Simulation summary

According to B2GP-PLYP-D3(BJ)//ωB97X-D3(BJ), gaseous VCl3(NiPr2) (name: trichloro(diisopropylamido)vanadium) (remark: not checked against measurements; spin-contaminated) has a vertical IE of 7.82 eV, an E(neutral) − E(anion) with both at the neutral equilibrium geometry of 2.86 eV and an adiabatic EA of 3.38 eV.
According to ωB97M-V//ωB97X-D3(BJ), gaseous BCpMe2 (name: (cyclopentadienyl)dimethylborane) (remark: not checked against measurements) has a vertical IE of 8.33 eV, an adiabatic ionization potential of 7.98 eV, an adiabatic EA of 0.04 eV and a VDE of the anion of 0.70 eV.